First-principles data

| crystal | space group | system | functional | remark | result |
|---|---|---|---|---|---|
| polar orthorhombic (Pca21) ZrO2 with Si on 3.12% of the cation sites and Ce on 3.12% of the cation sites | - | mechanically free, single Zr30SiCeO64 SQS, monodomain, long axis as 1, polarization as 3, sign of P taken from the fluorite reference | r2SCAN+rVV10 | not checked against measurements | elastic constant C11 309 GPa; elastic constant C22 338 GPa; elastic constant C33 364 GPa; elastic constant C23 111 GPa; elastic constant C13 90 GPa; elastic constant C12 102 GPa |
| amorphous In-Ga-Zn-O (In:Ga:Zn = 3:1:1) | - | O atom (of a hydroxyl; neighbours Zn at 2.02 Å (which has 4 O), In at 2.19 Å (6 O), In at 2.35 Å (6 O); H at 0.990 Å; 0.99 Å from the defect) at interstitial H (charge +1; as a hydroxyl; nearest metals Zn at 2.3 Å, In at 2.6 Å, In at 2.6 Å, In at 2.6 Å and In at 3.0 Å), 1 eV broadening applied, energy calibrant: measured ZnO peak | r2SCAN with half a core hole | such values missed their lab check; a learned potential made the glass; the structure isn't a minimum in HSE06; includes a lasting rearrangement of the glass | rising-edge energy at 0.25 Mb in the O K-edge absorption spectrum 533.41 eV; centroid energy of the O K-edge absorption spectrum between 528 and 548 eV 539.81 eV; X-ray absorption peak energy Ep (O K edge, 1st of 2 peaks) 536.4 eV; energy position of oxygen K-edge XANES peak 2 of 2 539.7 eV |
| 3C-SiC | F-43m | Li on Si's site, charge -1, 2 unpaired electrons | GGA-PBEsol | rough, as its electronic state depends on the k-points | nearest-neighbor Li–C distance 1.99 Å; d(Li–C) for the 2nd closest C atom 2.00 Å; d(Li–C) for the 3rd–4th nearest C atoms 2.12 Å |
| α-cristobalite SiO2(101) with 4.9 single silanols per nm² | - | band of the antisymmetric N-C stretch of CH3 bonded to N (mixed with the rock of CH3 bonded to N; the lower in wavenumber of 2 such; one mode per cell) at the reacting site after the step O-H* + SiMe2(NMe2)2 → O-SiMe(NMe2)2* + CH4, 1.6 nm² cell | rev-vdW-DF2 | such values missed their lab check in r2SCAN+rVV10; the product may have lower forms | harm. freq. 1127 cm-1 |
| rutile titanium dioxide | - | substitutional Hg on the Ti site, net spin moment: 1 μB for charge +1, 0 μB for charge 0 | r²SCAN | one charge is never the lowest (negative U); depends on the cell's size; such values missed their lab check | 1D effective phonon energy ħΩ, charge +1, +1/0 CCD 33 meV; Franck–Condon shift dFC in charge state 0, from the geometry of charge state +1 0.78 eV; dimensionless Huang–Rhys coupling constant S for the defect relaxing in charge state 0 from its charge +1 geometry 18; 1D effective phonon energy ħΩ, charge 0, +1/0 CCD 34 meV; emission linewidth at 0 K for electron capture by the +1 charge state 0.48 eV |
| initially bare diamond(100), with symmetric dimers (2×1), after adsorbing 15.8 HF per nm² | - | removal of one surface atom as CF2(g), in-plane supercell area: 1.01 nm2 | r2SCAN+rVV10 | not checked against measurements; an upper bound; r2SCAN+rVV10's magnetism here may be an artefact | ΔE_rem (minimum over sites found, any ligands supplied by the surface) 5.90 eV |
| isolated slab with 8 metal-atom layers built from bulk P42/nmc ZrO2 in the (112) orientation | - | orientation given for a 3.6 × 3.6 × 5.2 Å bulk cell, each surface carrying 2 adsorbed H2O per 37 Å² | PBEsol on r2SCAN+rVV10 geometries | the same calculation in r2SCAN+rVV10 missed its lab check; the bare film is only metastable; it may have no barrier to the lower form; only metastable | binding energy per adsorbed H2O relative to the pristine film (negative for favorable binding) -1.668 eV |
| a single Pt adatom on monolayer h-BN | - | - | r2SCAN+rVV10 | this method missed its lab check on barriers | surface migration energy by the hopping mechanism, easiest direction 0.659 eV |
| TaN (tantalum nitride) | P-6m2 | substitutional Cd on the N site | RPBE on r2SCAN geometries | not checked against measurements; a structure wasn't relaxed in its final electronic state; may not be converged with the cell's size | solution energy of Cd relative to bulk Cd and N2 12.77 eV |
| bixbyite indium oxide | Ia-3 | Mg–Hf defect pair (Mg_In–Hf_In), charge +1, spin 1/2, on the In site with 6 O at a mean 2.18 Å and the In site with 6 O at a mean 2.19 Å, about C1 symmetry, nucleus: O with 4 In at 2.13 to 2.32 Å, 2.66 Å from the atom with the most spin | r2SCAN on HSE06 geometries | in a test radical the isotropic part was over 25% off the all-electron value | a_iso(¹⁷O) -23.9 MHz; ¹⁷O anisotropic HFCC A_aniso (A∥ = A_iso + 2A_aniso) -26.2 MHz |
| an O vacancy with added H and F near the interface of SiO2 on the polar faces of 4H-SiC | - | 0.9 Å into the amorphous SiO2 from interface 1, the Si face, (0001), of 4H-SiC against SiO2 | HSE | one site in one model; its depth differs with its charge; not checked against measurements | passivation reaction energy (negative if exothermic) exchanging atoms with H2 molecules and F2 molecules (Fermi level at mid-gap of 4H-SiC) -3.77 eV; passivation reaction energy (negative if exothermic) from HF (Fermi level at mid-gap of 4H-SiC) -0.86 eV |
| paraguanajuatite (bismuth selenide) | - | substitutional Mo on the Bi site, Δμi = 0 for all elements, relative to the elemental phases | HSE | a hybrid suits this metal reservoir poorly; not checked against measurements | defect formation energy at mid-gap 0.09 eV; thermodynamically stable charge state at EF = E_VBM + Eg/2 0.00 e; ΔEf(q = +1) with the Fermi energy at the VBM -0.04 eV; ΔEf(q = 0) with the Fermi energy at the VBM 0.09 eV |
| N2 interstitial in amorphous InGaZnO4 | - | mean over sites beside voids | DD-PBE0 | a learned potential made the glass; not checked against measurements; a lower hop is often missed; one hop doesn't show how mobile it is | lowest single-hop diffusion barrier for N2 (q = 0) 1.68 eV |
| homogeneous gas-phase protolytic reaction between RhClF2 and HF producing RhF3 and HCl | - | - | collision-limit rate theory on CCSD(T)//ωB97X-D3(BJ) | the same calculation in ωB97M-V missed its lab check on rates; no saddle was found, and the real rate may be far lower | log10 of an upper limit on the rate constant (cm³ molecule⁻¹ s⁻¹) at 100 °C in the high-pressure limit -21.8; log10 of an upper limit on the rate constant (cm³ molecule⁻¹ s⁻¹) at 200 °C in the high-pressure limit -19.1; log10 of an upper limit on the rate constant (cm³ molecule⁻¹ s⁻¹) at 300 °C in the high-pressure limit -17.3; log10 of an upper limit on the rate constant (cm³ molecule⁻¹ s⁻¹) at 400 °C in the high-pressure limit -16.1 |
| O-transfer step from adsorbed OCHCH2CO to the Ir(100) surface, OCHCH2CO* → CHCH2CO* + O* | - | - | RPBE//rev-vdW-DF2 | not checked against measurements | energy of reaction with all species adsorbed separately -0.24 eV |
| reaction iPr-amd* → CH3CH(CH3)NCCH3* + CH3CH(CH3)N* on Al/Cu-terminated θ-CuAl2(101) | - | iPr-amd: N,N'-diisopropylacetamidinate | rev-vdW-DF2 | this method missed its lab check | Ea from the adsorbed reactant 1.16 eV |
| Ni | Fm-3m | free-standing 1.21 nm thick (100) film, 7 atomic layers, 300 K, current along [011], by projection on atomic spheres | GGA-PBEsol | - | proportion of the total ballistic conductance G_bal in atomic plane 1, counting from the top 14.0 %; proportion of the total ballistic conductance G_bal in atomic plane 2, counting from the top 13.8 %; proportion of the total ballistic conductance G_bal in atomic plane 3, counting from the top 14.5 %; proportion of the total ballistic conductance G_bal in atomic plane 4, counting from the top 15.4 % |
| NiSi (MnP-type), (101) twin boundary, Ru on Ni site | - | one impurity atom per 1.01 nm² | RPBE | not checked against measurements; the fracture surfaces are metastable | Rice-Wang ΔW_sep per solute, most favorable free-surface site on either side of the fracture (< 0 embrittling) -0.37 eV |
| Ge(110), with one H on each top Ge atom | - | etch step (*Ge)(*GeH)2Ge• + BCl3(g) → (*Ge)(*GeH)2GeCl + BCl2(g) (the dangling bond taking Cl from BCl3), 1.36 nm² cell | rev-vdW-DF2//r2SCAN+rVV10 | r2SCAN+rVV10 missed its lab check on barriers; semilocal DFT tends to lower or remove radicals' barriers; the product is barely a minimum | E(TS) − E(adsorbed products) -0.01 eV |
| clean α-Al2O3(0001) | - | O atom (bonded to C and Ti) of intact adsorbed Ti(OMe)4, 0.73 nm⁻² coverage | HSE06 ΔSCF on r2SCAN+rVV10 geometries | not checked against measurements | core-level O 1s binding-energy shift (relative to O bonded to C and Ti in gaseous Ti(OMe)4) -0.51 eV |
| HfO2 | Pca21 | C on O's site next to Zr on Hf's site, charge +1, spin 1/2, on the O site with 4 Hf at a mean 2.18 Å, about C1 symmetry, nucleus: Hf with 6 O at 2.05 to 2.24 Å and 1 C at 2.36 Å, 2.36 Å from the atom with the most spin | PBEsol on HSE06 geometries | the electron may be partly the host's own; the isotropic part lacks core polarization | A_iso(¹⁷⁷Hf) 73.1 MHz; ¹⁷⁷Hf anisotropic hyperfine parameter b (A∥ = a + 2b) 7.72 MHz |
| rhombohedral lanthanum aluminate | - | N–N defect pair (N_O–N_O), charge 0, C1 symmetry, further mode above the host's phonon bands: the only one, largest on an O with 2 Al and 3 La as neighbours | r²SCAN | - | harm. freq. 794 cm-1 |
| single Pd adatom at an A step (with a square microfacet) of Rh(111) | - | - | transition-state theory on PBEsol | the same calculation in r2SCAN+rVV10 missed its lab check on barriers | k_edge per path for hopping along the step foot (T = 25 °C) 2600 s⁻¹; k_edge per path for hopping along the step foot (T = 100 °C) 180000 s⁻¹; k_edge per path for hopping along the step foot (T = 250 °C) 2.3e+07 s⁻¹; k_edge per path for hopping along the step foot (T = 400 °C) 3.4e+08 s⁻¹ |
| RhAl | Pm-3m | Mo migration by the vacancy mechanism, on Al's site, paired with a vacancy of Al, rich limits set by the pure elements or spontaneous vacancies, ignoring other compounds | optB86b-vdW on r2SCAN geometries | the same calculation in r2SCAN missed its lab check; diffusion in real samples may be far faster | activation energy of diffusion with equilibrium vacancies, Rh-rich 2.85 eV; activation energy of diffusion with equilibrium vacancies, Al-rich 4.58 eV |
| inward diffusion of S at the stepped Ru(10-15) surface | - | 1.0 S atoms/nm², from its most stable site on the surface to that up to 2.15 Å deep | RPBE on rescaled rev-vdW-DF2 geometries | not checked against measurements; the saddle leads to a state with a displaced host atom | energy barrier for the entire pathway, neglecting zero-point vibrational energy 4.55 eV |
| interstitial C beneath the Ni-terminated (100) surface of δ-Ni2Si | - | axes b < a < c, 1.9 C atoms/nm², most stable site up to 2.15 Å deep | BEEF-vdW on rescaled rev-vdW-DF2 geometries | the same calculation in rev-vdW-DF2 missed its lab check on pure metals; the clean slab may be magnetic | absorption energy (C referenced to gas-phase CH4 − 2 H2, negative = exothermic) 3.10 eV |
| the reaction Si2H6* → SiH3SiH2* + H* on Si-terminated NbSi2(10-12) precovered with 7.8 CH3O per nm² | - | 1.53 nm² cell | harmonic transition-state theory on r2SCAN+rVV10//rev-vdW-DF2 | the same calculation in rev-vdW-DF2 missed its lab check on clean surfaces' barriers; the surface itself rearranges; the barrier may be far too high, as the top wasn't joined to the reactant; no saddle, as the path falls straight to the products | log10 of the reactive uptake coefficient at 300 °C, excluding site blocking by the layer -12.9 |
| reaction Me-amd* → CH3CNCH3* + CH3N* on Co/Si-terminated CoSi2(110) | - | Me-amd: N,N'-dimethylacetamidinate | harmonic transition-state theory on rev-vdW-DF2 | this method missed its lab check on barriers | log10 of the forward rate constant in s⁻¹ at 200 °C 5.5; log10 of the forward rate constant in s⁻¹ at 300 °C 6.7; log10 of the forward rate constant in s⁻¹ at 400 °C 7.5; log10 of the backward rate constant in site⁻¹ s⁻¹ at 300 °C and unit coverages -0.5 |
| H/Si(110) (H-capped everywhere but the reacting site) | - | band of the bend of SiH bonded to Ge and two Si (2 modes per cell) at the reacting site before the step Br* + H* → HBr(g) (at two bonded surface atoms (Ge-Br and Ge-H)), slab model with a cell area of 1.3 nm² | r2SCAN+rVV10 | - | harmonic vibrational frequency (intensity-weighted average) 624 cm-1; ω_harm (D in place of H) 472 cm-1 |
| wurtzite gallium nitride | - | Fe–Be defect pair (Fe_Ga–Be_Ga), charge 0, spin 3, about C1 symmetry, nucleus: Ga with 4 N at 1.93 to 1.95 Å, 5.52 Å from the atom with the most spin | r2SCAN on HSE06 geometries | a state with opposed spins is lower; not HSE06's ground state; the isotropic part lacks core polarization; in a test radical the isotropic part was over 25% off the all-electron value | isotropic hyperfine parameter a(⁶⁹Ga) -16.4 MHz; b(⁶⁹Ga) (axial hf term, A∥ = a + 2b) 0.20 MHz |
| ZB gallium arsenide | - | Ir in an interstitial position, net charge -1 e | r²SCAN | - | Bader partial charge q on one gallium atom lying 0.5 Å from the defect center 0.74 e; Bader partial charge q on one arsenic atom lying 2.5 Å from the defect center -0.66 e; average Bader charge of 2 As atoms 2.6 Å from the defect center -0.66 e; average Bader charge of 2 Ga atoms 3.0 Å from the defect center 0.66 e; Bader partial charge q on one gallium atom lying 3.1 Å from the defect center 0.67 e; mean net Bader charge of 2 arsenic atoms located 3.6 Å from the center of the defect (algebraically lower of 2 site types there) -0.61 e |
| amorphous Si3N4 with 4.3 NH2 and 4.3 NH per nm² | - | reaction N-H* + Hf(NMe2)4 → N-Hf(NMe2)3* + HNMe2 (first ligand exchange), 1.16 nm² simulation cell | RPBE//r2SCAN+rVV10 | r2SCAN+rVV10 missed its lab check on barriers; its edge-sharing tetrahedra may be unusually reactive; one patch of a glass that a learned potential made; the path ends above the lowest product, and the step's own rise may be far lower | overall activation energy, largest rise from any state to a later one, with desorption included 1.43 eV |